Calculated properties

At the optB88-vdW//rev-vdW-DF2 level, the reaction Ru(C6H6)(chd)* → Ru(C6H6)* + chd* on Ru(10-15) precovered with 5.9 NH per nm² (1.69 nm² cell, chd: 1,3-cyclohexadiene) (remark: the same calculation in rev-vdW-DF2 missed its lab check on clean surfaces' barriers; the barrier may be far too high, as the path may not begin at the reactant's lowest pose; the layer rearranges into a higher form than its reference, and a lower one may exist; the search may have missed a lower arrangement of the layer; DFT didn't follow the whole path; it binds differently on the clean surface) shows an energy of the transition state less that on the clean surface, both relative to the gas of 2.56 eV. According to optB88-vdW//rev-vdW-DF2, the reaction H2O2* → 2 OH* on Rh(111) precovered with 1.3 hfac per nm² (1.57 nm² cell, hfac: hexafluoroacetylacetonate) (remark: the same calculation in rev-vdW-DF2 missed its lab check on clean surfaces' barriers; the saddle is mainly another motion than the bond's breaking; the clean surface's value is doubtful; the clean surface's cell may differ in width) has an energy of the transition state less that on the clean surface, both relative to the gas of -0.44 eV.